DFT results

Crystal; Space group; Method; max. long-lived d moment (PM state) [Bohr magnetons]; Maximum instantaneous local moment of a d shell [Bohr magnetons]; Quasiparticle mass enhancement factor m*/mb
cubic Ba2TaNbO6; Fm-3m; PBEsol+DMFT; 0.387; 1.583; 1.291
hexagonal molybdenum phosphide (MoP); P63/mmc; PBEsol+DMFT; 0.098; 1.724; 1.107